Calculated properties

Task: estimate the r2SCAN + SOC result for Li3AuO3 (space group P42/mnm).
Answer: VB spin splitting 0.00 meV, linear-in-k valence-band spin-splitting parameter 0.00 eV Å, CB spin splitting 0.00 meV and linear spin-splitting coefficient of the conduction band 0.00 eV Å

Task: estimate the r2SCAN + SOC result for orthorhombic Ba2GaAsTe5 (space group Cmc21).
Answer: VB spin splitting 93 meV, CB spin splitting 27 meV and linear spin-splitting coefficient of the conduction band 0.74 eV Å